Interstitial O paired with N at a substitutional site (O_i–N_Si) in diamond cubic elemental silicon (charge +1, Cs symmetry, local vibrational mode: the 3rd highest of 3) was studied in DFT (r2SCAN), where its wave number within the harmonic approximation equals 566 1/cm, its harmonic frequency calculated in the 64-atom host supercell with one k-point equals 561 1/cm and its harmonic wavenumber after ¹⁴N → ¹⁵N isotopic substitution at the defect N atom equals 554 1/cm.
The band of the torsion of OH bonded to Si (one mode per cell) at the reacting site after the step O-H* + HfBr4 → O-HfBr3* + HBr on α-cristobalite SiO2(101) slab bearing 4.9 single silanols (≡Si-OH) per square nanometer of surface (1.6 nm² supercell) was studied in DFT-PBEsol (remark: such values missed their lab check in r2SCAN+rVV10; the product may have lower forms), where its wave number (harmonic) equals 512 1/cm.